orthorhombic Cr2VWO8 (Imm2) by r²SCAN+U fit to orders -> Curie-Weiss temperature by the fit to orders 164 K, spin-wave stiffness by the fit to orders 71 meV Å²
CaEuH4 (P21/m) by DFT (PBE) -> net moment 1.17 μB/atom
orthorhombic CsKMnFe4O9 (Cmcm) by r²SCAN+U -> volume 13.5 Å³/atom
hexagonal Hf7Ir3 (P63mc) by DFT (r2SCAN) -> energy of formation -0.66 eV/atom